{"compound": "Tb2Pd2In", "space_group": "P4/mbm", "method": "r²SCAN", "hyperbolic bandwidth [eV]": 0.00, "average imaginary part of the interband relative permittivity (800–2500 nm)": 42}
{"compound": "La2RhGa8", "space_group": "P4/mmm, No. 123", "method": "r²SCAN", "hyperbolic bandwidth [eV]": 0.00, "average imaginary part of the interband relative permittivity (800–2500 nm)": 46}
{"compound": "HfNb", "space_group": "P2_1/m, No. 11", "method": "r²SCAN", "hyperbolic bandwidth [eV]": 0.00, "average imaginary part of the interband relative permittivity (800–2500 nm)": 57}
{"compound": "CaNi2As2", "space_group": "P-3m1, No. 164", "method": "r²SCAN", "hyperbolic bandwidth [eV]": 0.00, "average imaginary part of the interband relative permittivity (800–2500 nm)": 22}
{"compound": "KAmSe2", "space_group": "R-3m, No. 166", "method": "r²SCAN+rVV10", "hyperbolic bandwidth [eV]": 0.17, "average imaginary part of the interband relative permittivity (800–2500 nm)": 1.7}
{"compound": "Sc4Mg5Ag2", "space_group": "P2/m, No. 10", "method": "r²SCAN", "hyperbolic bandwidth [eV]": 0.00, "average imaginary part of the interband relative permittivity (800–2500 nm)": 43}
{"compound": "Sr5YZn6", "space_group": "Cmmm, No. 65", "method": "r²SCAN", "hyperbolic bandwidth [eV]": 0.00, "average imaginary part of the interband relative permittivity (800–2500 nm)": 32}
{"compound": "Pd4SbTe", "space_group": "Cmc2_1, No. 36", "method": "r²SCAN", "hyperbolic bandwidth [eV]": 0.00, "average imaginary part of the interband relative permittivity (800–2500 nm)": 45}
{"compound": "Sc5NiPt4", "space_group": "P4/mmm, No. 123", "method": "r²SCAN", "hyperbolic bandwidth [eV]": 0.00, "average imaginary part of the interband relative permittivity (800–2500 nm)": 8.6}
{"compound": "La3Mg2Pd3In", "space_group": "Amm2, No. 38", "method": "r²SCAN", "hyperbolic bandwidth [eV]": 0.00, "average imaginary part of the interband relative permittivity (800–2500 nm)": 39}
{"compound": "Y5ScRh6", "space_group": "Cmmm, No. 65", "method": "r²SCAN", "hyperbolic bandwidth [eV]": 0.00, "average imaginary part of the interband relative permittivity (800–2500 nm)": 33}
{"compound": "La2Au4Ga3Bi", "space_group": "P-4m2, No. 115", "method": "r²SCAN", "hyperbolic bandwidth [eV]": 0.00, "average imaginary part of the interband relative permittivity (800–2500 nm)": 34}
{"compound": "Au7Al5", "space_group": "C2/m, No. 12", "method": "r²SCAN", "hyperbolic bandwidth [eV]": 0.00, "average imaginary part of the interband relative permittivity (800–2500 nm)": 53}
{"compound": "CaSiB", "space_group": "P-6m2", "method": "r²SCAN", "hyperbolic bandwidth [eV]": 0.09, "average imaginary part of the interband relative permittivity (800–2500 nm)": 2.7}
{"compound": "Ta2AuAl", "space_group": "Pmmm, No. 47", "method": "r²SCAN", "hyperbolic bandwidth [eV]": 0.00, "average imaginary part of the interband relative permittivity (800–2500 nm)": 40}
{"compound": "Pd4CuAs2", "space_group": "P4/mmm, No. 123", "method": "r²SCAN", "hyperbolic bandwidth [eV]": 0.00, "average imaginary part of the interband relative permittivity (800–2500 nm)": 30}